Simulation summary

Mg-Hf-Ni-Ir compound MgHfNiIr (No. 216)
functional: r2SCAN
occupation n_5d per Hf atom: 3.2
DOS-weighted average of E − E<sub>F</sub> over occupied Hf 5d states: -3.06 eV
occupation n_3d per Ni atom: 8.9
DOS-weighted average of E − E<sub>F</sub> over occupied Ni 3d states: -1.97 eV
occupation n_5d per Ir atom: 8.2
DOS-weighted average of E − E<sub>F</sub> over occupied Ir 5d states: -3.15 eV

Fe4RhPd4 (I4/mmm)
functional: r2SCAN
occupation n_3d per Fe atom: 6.5
DOS-weighted average of E − E<sub>F</sub> over occupied Fe 3d states: -3.58 eV
occupation n_4d per Rh atom: 8.4
DOS-weighted average of E − E<sub>F</sub> over occupied Rh 4d states: -2.53 eV
occupation n_4d per Pd atom: 9.3
DOS-weighted average of E − E<sub>F</sub> over occupied Pd 4d states: -3.43 eV

Y-Mg-Ni compound YMgNi (No. 51)
functional: r2SCAN
occupation n_4d per Y atom: 2.3
DOS-weighted average of E − E<sub>F</sub> over occupied Y 4d states: -1.90 eV
occupation n_3d per Ni atom: 9.0
DOS-weighted average of E − E<sub>F</sub> over occupied Ni 3d states: -1.80 eV

Ba-Cu-Au-Sn compound Ba<sub>2</sub>CuAu<sub>6</sub>Sn (No. 12)
functional: r2SCAN
occupation n_5p per Ba atom: 6.0
DOS-weighted average of E − E<sub>F</sub> over occupied Ba 5p states: -14.18 eV
occupation n_3d per Cu atom: 9.8
DOS-weighted average of E − E<sub>F</sub> over occupied Cu 3d states: -2.70 eV
occupation n_5d per Au atom: 9.8
DOS-weighted average of E − E<sub>F</sub> over occupied Au 5d states: -4.53 eV

LiSrNb<sub>2</sub>O<sub>6</sub>F (No. 119)
functional: r2SCAN
occupation n_4d per Nb atom: 2.5
Nb 4d-band center vs. VBM (occupied states): -3.83 eV
occupation n_2p per O atom: 4.9
O 2p-band center vs. VBM (occupied states): -2.42 eV
occupation n_2p per F atom: 5.7
F 2p-band center vs. VBM (occupied states): -4.09 eV

SnC<sub>5</sub>ONH<sub>4</sub>SCl (No. 2)
functional: r2SCAN+rVV10
occupation n_5p per Sn atom: 1.3
Sn 5p-band center vs. VBM (occupied states): -2.65 eV
occupation n_2p per C atom: 2.6
C 2p-band center vs. VBM (occupied states): -5.39 eV
occupation n_2p per O atom: 4.5
O 2p-band center vs. VBM (occupied states): -4.03 eV

Na<sub>2</sub>LiBiMg<sub>2</sub>O<sub>6</sub> (No. 12)
functional: r2SCAN
occupation n_6s per Bi atom: 1.0
Bi 6s-band center vs. VBM (occupied states): -8.01 eV
occupation n_6p per Bi atom: 1.2
Bi 6p-band center vs. VBM (occupied states): -3.43 eV
occupation n_2p per O atom: 5.2
O 2p-band center vs. VBM (occupied states): -1.36 eV

ThRu2B2 (Fddd)
functional: r2SCAN
occupation n_6d per Th atom: 2.4
DOS-weighted average of E − E<sub>F</sub> over occupied Th 6d states: -3.10 eV
occupation n_5f per Th atom: 0.6
DOS-weighted average of E − E<sub>F</sub> over occupied Th 5f states: -2.07 eV
occupation n_4d per Ru atom: 7.2
DOS-weighted average of E − E<sub>F</sub> over occupied Ru 4d states: -3.07 eV

FrMn(HSO<sub>4</sub>)(SO<sub>4</sub>)·2H<sub>2</sub>O (No. 1)
functional: r2SCAN+U
occupation n_2p per O atom: 5.0
O 2p-band center vs. VBM (occupied states): -4.19 eV

L21 Co<sub>2</sub>FeAl
functional: r2SCAN
occupation n_3d per Co atom: 7.9
DOS-weighted average of E − E<sub>F</sub> over occupied Co 3d states: -2.04 eV
occupation n_3d per Fe atom: 6.6
DOS-weighted average of E − E<sub>F</sub> over occupied Fe 3d states: -3.16 eV
occupation n_3p per Al atom: 2.7
DOS-weighted average of E − E<sub>F</sub> over occupied Al 3p states: -3.80 eV

strontium rhodium indium germanide (Sr<sub>2</sub>Rh<sub>4</sub>InGe<sub>3</sub>) (No. 115)
functional: r2SCAN
occupation n_4d per Rh atom: 8.5
DOS-weighted average of E − E<sub>F</sub> over occupied Rh 4d states: -2.60 eV
occupation n_5s per In atom: 1.2
DOS-weighted average of E − E<sub>F</sub> over occupied In 5s states: -6.00 eV
occupation n_5p per In atom: 2.0
DOS-weighted average of E − E<sub>F</sub> over occupied In 5p states: -3.43 eV

C14H26CoO6 (P-1)
functional: r2SCAN+rVV10
occupation n_3d per Co atom: 7.2
Co 3d-band center vs. VBM (occupied states): -1.92 eV
occupation n_1s per H atom: 0.6
H 1s-band center vs. VBM (occupied states): -6.33 eV
occupation n_2p per C atom: 2.8
C 2p-band center vs. VBM (occupied states): -6.25 eV

yttrium manganese nickel germanide (Y<sub>2</sub>MnNi<sub>4</sub>Ge<sub>3</sub>) (No. 115)
functional: r2SCAN
occupation n_4s per Ge atom: 1.4
DOS-weighted average of E − E<sub>F</sub> over occupied Ge 4s states: -9.29 eV
occupation n_4p per Ge atom: 3.3
DOS-weighted average of E − E<sub>F</sub> over occupied Ge 4p states: -3.44 eV

Ag<sub>4</sub>Bi<sub>3</sub>GeTe<sub>8</sub> (No. 166)
functional: r2SCAN+rVV10
occupation n_4d per Ag atom: 9.9
DOS-weighted average of E − E<sub>F</sub> over occupied Ag 4d states: -4.21 eV
occupation n_6s per Bi atom: 2.0
DOS-weighted average of E − E<sub>F</sub> over occupied Bi 6s states: -10.96 eV
occupation n_6p per Bi atom: 2.6
occupation n_4s per Ge atom: 1.9

C<sub>12</sub>H<sub>9</sub>Cl<sub>3</sub>INO (No. 2)
functional: r2SCAN+rVV10
occupation n_2p per C atom: 2.7
C 2p-band center vs. VBM (occupied states): -5.17 eV
occupation n_1s per H atom: 0.6
H 1s-band center vs. VBM (occupied states): -6.51 eV
occupation n_2p per O atom: 4.7
O 2p-band center vs. VBM (occupied states): -5.16 eV

Ag2TiTe3O12 (C2/m)
functional: r2SCAN
occupation n_4d per Ag atom: 9.9
Ag 4d-band center vs. VBM (occupied states): -1.26 eV
occupation n_3d per Ti atom: 1.9
Ti 3d-band center vs. VBM (occupied states): -4.05 eV
occupation n_5s per Te atom: 0.7
Te 5s-band center vs. VBM (occupied states): -10.68 eV